Computed values

| formula | case | theory | mean lattice thermal conductivity in grains of 1000 nm at 300 K by the Boltzmann equation in a learned potential [W/(m K)] |
|---|---|---|---|
| β-NaFeO2-type magnesium silicon nitride | temperature: 300, grain: 1000 | Boltzmann equation in PET-MAD, on a structure that the potential relaxed and DFT didn't | 39.65 |